Computed values

Compound, System, Method, Remark, Energy of the segregated solute minus that of the solute on a substitutional site in bulk Ru [eV]
titanium impurity at the (10-12)[1-210] symmetric tilt boundary in hexagonal close-packed ruthenium, "substituting for Ru 1.3 Å from the boundary plane, one solute atom per 0.69 nm²", r2SCAN, this method missed its lab check, -0.25